tetragonal In2Se (I4/mmm); r2SCAN (remark: doubtful: it relaxed to a cell whose proportions differ from the given one's by over 8%); average DOS within approximately ±0.2 eV of the Fermi level: 0.276 states/eV per atom; average Fermi velocity: 5.143 10⁵ m/s
CdHg3S2Se2 (P3m1), at 8 GPa; HSE06; theoretical E_gap: 0.5 eV